Simulation summary

* Ag2Y2S2TeSe (space group P1, no. 1): DFT-LDA (remark: doubtful: it includes the strain energy of another functional's geometry) excess enthalpy over a mechanical mixture of P21 YAgSSe and P21 YAgSTe 5.350 meV per atom